First-principles data

Calculations on Ti3Mo5 in No. 123 with LDA (remark: doubtful: it includes the strain energy of another functional's geometry) yield a formation energy of -0.14 eV/atom. With AM05, we obtain for Rb3RhO4 in No. 139 (remark: doubtful: it includes the strain energy of another functional's geometry) a formation energy of -1.15 eV/atom.